amorphous In-Zn-O with In:Zn = 1:5, O atom (bonded to 2 In and 2 Zn at 1.95 to 2.49 Å), defect-free, quenched sample 6 / LAK on r2SCAN geometries (remark: such values missed their lab check; a learned potential made the glass; the sign means little, as η is near 1) / ¹⁷O QCC (C_Q): 1.80 MHz
amorphous In-Ga oxide (In:Ga = 1:5), O atom (bonded to 3 Ga; 2.96 Å from the defect) at an O vacancy holding one H (charge -1; as H on metal; the missing O was bonded to 1 In and 2 Ga; nearest metals Ga at 1.7 Å, In at 1.9 Å, Ga at 2.1 Å, Ga at 3.1 Å and Ga at 3.6 Å) / HSE06 on r2SCAN geometries (remark: such values missed their lab check; a learned potential made the glass; metals trap two of the electrons, and in HSE06 such forms are almost never as stable as charge +1) / ¹⁷O QCC (C_Q): 5.08 MHz